We ran optB88-vdW//rev-vdW-DF2 on MoH2(cyclo[CCHCHCHCH])Cp adsorbed on Si-terminated Mo3Si(110) (remark: the same calculation in rev-vdW-DF2 missed its lab check) and found that its E_f [reference phases: Mo(s), CH4(g), H2(g)] is 9.32 eV.

When SiH2 adsorbed on Mo(110) is calculated with optB88-vdW//rev-vdW-DF2 (remark: the same calculation in rev-vdW-DF2 missed its lab check), the E_f (vs. SiH4(g), H2(g)) is -1.67 eV.

We ran PBEsol on r2SCAN geometries on a neutral Ru vacancy in RuTi [Pm-3m] (remark: not checked against measurements) and found that its formation energy relative to bulk Ru is 2.72 eV.

We ran optB88-vdW//rev-vdW-DF2 on Pt(CH2)(CH3) adsorbed on Si-terminated PtSi(011) (axes b < a < c) (remark: the same calculation in rev-vdW-DF2 missed its lab check) and found that its E_f [reference phases: Pt(s), CH4(g), H2(g)] is 1.34 eV.